DFT results

With DFT (r2SCAN), we obtain for BaPbBeO4 in #62 a density of 6.73 g/cm³ and a cohesive energy per atom of 5.00 eV per atom.
With DFT (r2SCAN), we obtain for Sc3Zr2In3 in #193 a net magnetization of 0.00 Bohr magnetons per atom.
Calculations on CaPd2Cd in #65 (NM calculation) with DFT (r2SCAN) yield a cell volume per atom of 18.5 Å³ per atom.
Calculations on SrAl2S4 in Cccm with DFT (r2SCAN) yield a density of 2.70 g/cm³, an E_compound − E_competing phases of 9 meV per atom and a cohesive energy per atom of 4.66 eV per atom.
With r2SCAN+U, we obtain for Sr3CrO5 in Pmmm (remark: the magnetic order is undecided) a net magnetization of 0.00 Bohr magnetons per atom.
Calculations on Li4PtO4 in C2/m with DFT (r2SCAN) yield a density of 5.31 g/cm³, an E_compound − E_competing phases of 30 meV per atom and a cohesive energy per atom of 4.23 eV per atom.
With HSE06+D3, we obtain for Bi2ZnTiO6 (bismuth zinc titanate) in #107 a formation energy from the elements of -1.83 eV per atom.
With DFT (r2SCAN), we obtain for BaPb(BO3)2 in #148 a formation energy from the elements of -2.32 eV per atom.
Calculations on monoclinic copper germanium sulfide with DFT-PBE yield a cell volume per atom of 18.9 Å³ per atom.
Calculations on Rb2K4SbP in #166 with r2SCAN+rVV10 yield a formation energy from the elements of -0.45 eV per atom.
Calculations on IrCuB in #43 with DFT (r2SCAN) yield a density of 12.62 g/cm³, an E_compound − E_competing phases of -40 meV per atom, a cohesive energy per atom of 5.95 eV per atom and a N(E_F) of 0.16 per eV per atom.
Calculations on CsVTcO5 in #11 with r2SCAN+U yield a formation energy from the elements of -2.12 eV per atom.
Calculations on RbTl3 in P63/mmc with DFT (r2SCAN) yield a cell volume per atom of 38.3 Å³ per atom.
With DFT-PBE, we obtain for Ti3VFe2P3 in #38 a cell volume per atom of 12.7 Å³ per atom.
Calculations on NaIrSbO6 in #13 with DFT (r2SCAN) yield a net magnetization of 0.00 Bohr magnetons per atom.
Calculations on CrV4O5 in #12 with r2SCAN+U yield a density of 5.23 g/cm³, an E_compound − E_competing phases of 144 meV per atom and a N(E_F) of 0.27 per eV per atom.